DFT results

DD-r2SCAN run on sapphire (alumina), substitutional Ga on the Al site complexed with substitutional N on the O site, energetically preferred configuration in each charge state (remark: not checked against measurements) finished: relaxation volume (charge 0) = 5.1 Å³
DD-r2SCAN run on gallium nitride, substitutional Mg on the Ga site complexed with substitutional Mg on the Ga site, energetically preferred configuration in each charge state (remark: the pair may not be bound; not checked against measurements) finished: relaxation volume (charge -2, Fermi level at the valence band top) = 6.7 Å³, relaxation volume (charge -2, Fermi level at the conduction band bottom) = -5.4 Å³, slope of the formation energy with tensile biaxial strain in the (001) plane (charge -2, Fermi level at the valence band top) = -107 meV/%, slope of the formation energy with tensile strain under uniaxial stress along [100] (charge -2, Fermi level at the valence band top, minimum over orientations) = -37 meV/%, slope of the formation energy with tensile strain under uniaxial stress along [100] (charge -2, Fermi level at the valence band top, maximum over orientations) = -34 meV/%
r2SCAN meta-GGA run on 4H-silicon carbide, substitutional vanadium on the Si site, energetically preferred configuration in each charge state (remark: not checked against measurements) finished: relaxation volume (charge +1, Fermi level at the valence band top) = 2.2 Å³, relaxation volume (charge +1, Fermi level at the conduction band bottom) = 2.6 Å³, slope of the formation energy with tensile biaxial strain in the (001) plane (charge +1, Fermi level at the valence band top) = -100 meV/%, slope of the formation energy with tensile strain under uniaxial stress along [100] (charge +1, Fermi level at the valence band top) = -40 meV/%